Task: estimate the DFT-PBEsol result for chlorine substituting for selenium in WVS3Se [P3m1] (25% Cl).
Answer: D(E) averaged from about 0.4 eV below to about 0.4 eV above EF 0.326 states/eV per atom